Calculated properties

- Sc4GeBiSe2 in P2/m, monoclinic: r²SCAN unscreened Drude ħω_p 3.41 eV, minimum unscreened plasma energy over polarizations 3.14 eV, lowest plasmon energy 16.99 eV, solar-weighted absorptance of an optically thick sample 58 %, daylight transmission at 10 nm thickness 33 %, spectral width of the hyperbolic regime 0.00 eV